First-principles data

Crystal & Space group & Case & Method & Remark & Result \\
\hline
K$_{2}$Sb$_{4}$S$_{7}$ & C2/c & neutral Sb-on-K antisite, 26-atom simulation cell, with respect to the elemental phases & r2SCAN & doubtful & formation energy 3.46 eV \\
gallium aluminum phosphide (GaAlP$_{2}$) & R3m & neutral Al-on-Ga antisite, 28-atom host supercell & PBE & - & mean outward shift of the defect site's first shell of neighbours -0.005 Å; largest shift of a host atom 0.005 Å \\